With r2SCAN+rVV10, we obtain for the etch step (*O)2SiF2 + HBr(g) → (*O)SiBrF2 + *OH (HBr breaking the Si-O back bond) on α-quartz SiO2(0001) surface with 9.7 geminal OH groups per nm² (simulation cell of 1.44 nm²) a slab valence band maximum (VBM) including surface states, relative to vacuum, before reaction of -8.17 eV, a lowest unoccupied level of the slab relative to the vacuum level before reaction of -1.95 eV and a Δμz per cell (TS − initial surface, z pointing out of the surface) of -0.19 e Å.